First-principles data

## BaLaNO (Pmc21), neutral La vacancy, 32-atom cell, from the pure elements
vdW-DF-C09 results
remark: doubtful: it includes the strain energy of another functional's geometry
formation energy E_f: 7.52 eV

## (110)-oriented InGaSSe surface (Pmn2₁), t_film = 11.8 Å
LDA results
remark: doubtful: the cells may differ in a second way, such as a distortion that only some of them made, so their differences needn't come from the stated change
CBM depth below vacuum: 4.19 eV

## (100)-oriented Al₅NP₃As surface (Imm2), t_film = 3.8 Å
PBEsol results
CBM depth below vacuum: 4.12 eV

## FeAl₂B₂ (P4/mbm), neutral missing aluminum atom (V_Al), supercell size: 40 atoms, reference: pure elements
r²SCAN results
remark: doubtful: it includes the strain energy of another functional's geometry
formation energy E_f: 2.92 eV